With DFT (r2SCAN), we obtain for Al diffusion along the Σ13 (510)[001] symmetric tilt grain boundary in fcc Cu (remark: this method missed its lab check; may depend on the cell's width) an Al interstitial(cy) migration barrier along [1-50] of 1.97 eV.